Simulation summary

single Ni adatom on Si(111), with one CH3 on each top Si atom, no chemical reaction with the support; PBEsol (remark: the same calculation in r2SCAN+rVV10 missed its lab check; an atom lies within the surface); binding energy against the free atom (positive if bound): 4.96 eV
Au adatom on bare TiN(111), Ti-terminated, no chemical reaction with the support; r²SCAN+rVV10 (remark: this method missed its lab check; the slab's magnetism may be an artefact); binding energy against the free atom (positive if bound): 4.54 eV